With DFT-PBEsol, we obtain for the band of the twist of NH2 bonded to Hf and Si (mixed with the rock of NH2 bonded to Hf and Si; the lower in wavenumber of 2 such; one mode per cell) at the reacting site after the step N-H* + N-HfCl3* → (N)2HfCl2* + HCl (earlier: HfCl4 binds at N-H and loses Cl as HCl) on β-Si$_{3}$N$_{4}$(0001) with surface densities of 6.0 nm⁻² for NH$_{2}$ and 6.0 nm⁻² for NH (simulation cell of 1.5 nm²) (remark: not checked against measurements; another conformer than in r2SCAN+rVV10; the product may have lower forms) an infrared intensity I$_{⊥}$ (per cell, field perpendicular to the surface plane) of 27 km/mol.
With HSE06 on r2SCAN geometries, we obtain for an O atom (bonded to 2 Ga; to 2 In and 1 Ga without the defect; 3.73 Å from the defect) at interstitial H (charge -1; as a hydroxyl; nearest metals Zn at 2.4 Å, Zn at 2.7 Å, In at 2.7 Å, In at 2.9 Å and In at 2.9 Å) in amorphous In-Ga-Zn oxide (In:Ga:Zn = 3:1:1) (remark: such values missed their lab check; a learned potential made the glass; metals trap two of the electrons, and in HSE06 such forms are almost never as stable as charge +1; includes a lasting rearrangement of the glass) a NQCC C_Q for ¹⁷O of -4.71 MHz.
Calculations on the reaction Ga-O-H* + ZnEt2 → Ga-O-ZnEt* + C2H6 (next cycle's ligand exchange; following O-H* + GaMe3 → O-GaMe2* + CH4 and then O-GaMe2* + H2O → O-GaMe(OH)* + CH4 and then O-GaMe(OH)* + H2O → O-Ga(OH)2* + CH4; the grafted Ga is bonded to one O and one OH of the surface) on α-cristobalite SiO2(101) with 4.9 single silanols per nm² (1.63 nm² cell) with RPBE//r2SCAN+rVV10 (remark: r2SCAN+rVV10 missed its lab check on barriers; the starting surface has a lower form) yield an E(TS) − E(adsorbed reactants) of 1.10 eV, an energy of the activated complex with the isolated reactants taken as zero of 1.25 eV, a reverse activation energy relative to the adsorbed products of 1.87 eV and an overall kinetic barrier (largest E$_{later}$ − E$_{earlier}$ over all pairs of states, counting desorption) of 1.25 eV.
With LAK on r2SCAN geometries, we obtain for a Zn atom (neighbours O at 1.95, 1.99 and 2.07 Å; nearest metal Ga at 2.84 Å; 1.66 Å from the defect) at an O vacancy (charge +1; the missing O was bonded to 2 Ga and 1 Zn; nearest metals Ga at 1.7 Å, Zn at 1.7 Å, Ga at 2.9 Å, Ga at 3.1 Å and Ga at 3.3 Å) in amorphous indium gallium zinc oxide with an atomic ratio of In:Ga:Zn = 1:4:1 (remark: a learned potential made the glass; this form is never the stable one in HSE06) an atomic s spin population ρ$_{s}$ in the PAW sphere of 0.019 electrons, a p contribution to the atom's net spin in its projector augmented-wave (PAW) sphere of 0.020 electrons and a d spin density integrated over the atom's PAW sphere of 0.019 electrons.
With ωB97X-D3(BJ), we obtain for the gas-phase conversion of NbCl$_{5}$ to Nb(CH$_{3}$CH$_{2}$O)Cl$_{4}$ via protonolysis by CH$_{3}$CH$_{2}$OH with release of HCl an internuclear separation of the reacting Nb–Cl bond in the first reactant of 2.30 Å, a Mayer bond order in reactant 1 of the Nb–Cl bond involved in the reaction of 1.13, a Hirshfeld partial charge on the Nb atom of the first reactant of 0.74 e, a length of the hydrogen–oxygen bond that reacts in the second reactant of 0.96 Å and a second-reactant Mayer bond order for the H–O bond that undergoes reaction of 0.98.
With optB88-vdW on rev-vdW-DF2 geometries, we obtain for an ordered monolayer of the phosphonic acid C18H39O3P (R-PO(OH)2 → RPO3H* + ½ H2, R = octadecyl) on Pt(111) (clean surface) (remark: not checked against measurements; a small difference, which magnifies errors; at one density or more, includes a rearrangement of the surface) a ΔE per added molecule (4.28 → 5.00 molecules/nm², ΔE < 0 favorable) of -3.3 eV.
Calculations on the reactant complex of the gas-phase reaction MoH2Cp2 + SiF(OH)(OSiH3)2 → MoH(OSiF(OSiH3)2)Cp2 + H2 (singlet; second reactant: a molecular model of a silanol beside a fluoride; surface modeled: silica) with PW6B95-D3(BJ)//ωB97X-D3(BJ) (remark: not checked against measurements) yield an enthalpy minus the summed enthalpies of the isolated reactants, all at 298 K of -49.4 kJ mol⁻¹.
Calculations on a surface Ni atom (bonded to 4 Si, and to N of the adsorbate; 0.7 Å above the adsorbate-free surface's top heavy atom) beside intact adsorbed Ta(NtBu)(NEt2)3 on pristine (010) facet of Pnma NiSi (smallest lattice constant b) (at a coverage of 0.44/nm²) with PBEsol ΔSCF on r2SCAN+rVV10 geometries (remark: its lab check passed, but had no case like this; the thin slab distorts; the surface is metastable, as it has a lower form; its calibration, in a metal, may not carry over) yield a Ni 2p3/2 BE (vs. E$_{F}$, one-point calibration to experiment) of 853.00 eV.
Calculations on Ta(CH$_{3}$O)(NH$_{2}$) adsorbed on (10-11)-oriented ε-TaN terminated by nitrogen atoms with r2SCAN+rVV10//rev-vdW-DF2 (remark: the same calculation in rev-vdW-DF2 missed its lab check) yield a formation energy with Ta(s), CH$_{4}$(g), H$_{2}$O(g), NH$_{3}$(g) and H$_{2}$(g) as reference species of -1.95 eV.
Calculations on F replacing O neighboring Y replacing Zr (F$_\text{O}$–Y$_\text{Zr}$) in ordered Hf$_{0.5}$Zr$_{0.5}$O$_{2}$ (space group Pc) (polar orthorhombic phase, Hf and Zr in alternate (001) planes, charge -1, spin 1/2, on the O site with 1 Hf and 2 Zr at a mean 2.11 Å, about C1 symmetry, nucleus: Zr with 6 O at 2.11 to 2.40 Å and 1 F at 2.19 Å, with the most spin) with DFT-HSE06 (remark: hardly checked against measurements for such a metal; this charge is never the stable one; much of the isotropic part may be the PAW potential's error; the isotropic part is numerically unsure by about 3 MHz; the orbital term is left out, and may be large; the isotropic part lacks core polarization) yield an isotropic ⁹¹Zr HFCC of 90.0 MHz.
Calculations on an ordered monolayer of the alkyne C6H10 (R-C≡CH → RCC* + ½ H2, R = butyl) on Ta(110) (clean surface) (surface density 4.35 molecules per nm², 1 in each cell) with rev-vdW-DF2 yield a number of gauche dihedrals in the tail chains of 0 per cell, a number of adsorbate–surface bonds averaged over the molecules of 6 per molecule and a mean C_ads–Ta_surf bond length of 2.24 Å.
Calculations on a vacancy of Al next to interstitial H in theta-Al2O3 (space group C2/m) (charge 0, spin 1, on the Al site with 4 O at a mean 1.77 Å, about C1 symmetry, nucleus: H with 1 O at 0.97 Å, part of the defect, 6.21 Å from the atom with the most spin) with r2SCAN on HSE06 geometries yield an isotropic component of the ¹H hyperfine tensor of -0.03 MHz, a ¹H dipolar hyperfine coupling T (A∥ = a$_{iso}$ + 2T) of 1.60 MHz and a spin density integrated over the atom's Voronoi cell of 0.001 electrons.